Calculated properties

CaLaPdZn (Amm2), (011) surface, ending in La over Ca and, on the other side, ending in Zn over Pd; r²SCAN; mean surface energy 0.92 J/m²; mean tensile surface stress averaged over directions 0.3 N/m
zirconium copper germanide Zr<sub>3</sub>Cu<sub>4</sub>Ge<sub>2</sub> (#189), (10-10) surface, terminated by Zr over Ge; r²SCAN; tensile surface stress averaged over directions 2.0 N/m